A surface Al atom (bonded to 3 N, and to F of the adsorbate; level with the adsorbate-free surface's top heavy atom; one of 2 alike) beside reacted XeF2 (split into Xe (on Al) and 2 × F (on Al)) on bare AlN(10-10) surface (coverage 1.08 per nm²) was studied in HSE06 ΔSCF on r2SCAN+rVV10 geometries (remark: its lab check passed, but had no case like this; other products may be lower; less sure, as electrons probably drifted into a level that the hole pulls down), where its Al 2p3/2 binding energy shift relative to the substrate peak equals 0.66 eV.
Within HSE06 ΔSCF on r2SCAN+rVV10 geometries, a surface Al atom (bonded to 3 O, and to C and Co of the adsorbate; 0.5 Å above the adsorbate-free surface's top heavy atom) beside intact adsorbed dicobalt hexacarbonyl tert-butylacetylene on Al₂O₃(0001) (α phase, clean surface) (coverage 0.73 per nm²) (remark: its lab check passed, but had no case like this; a bond of the surface opens) is found to have an Al 2p3/2 binding energy shift relative to the substrate peak of 0.60 eV.